When monoclinic gallium(III) selenide is calculated with G₀W₀@r²SCAN, the one-shot GW band gap is 2.49 eV. Experimentally, Ga2Se3 (Cc) has a band gap of 1.98 eV (β, 300 K, indirect, optical absorption).